Calculated properties

At the DFT-r2SCAN level, a (100) film of LaMnAs (about 8 Å thick (on the ordered crystal's own axes), with Y for the outermost La) shows a computed band gap Eg of 0.00 eV.